Calculated properties

crystal  symmetry  method  unit-cell parameter a [Å]  c [Å]  density [g cm⁻³]  average nearest-neighbor distance [Å]  average distance from P to its 6 nearest neighbors [Å]
TaTiP$_2$  P4/mmm, #123  DFT (LDA)  3.494  4.939  8.006  2.470  2.470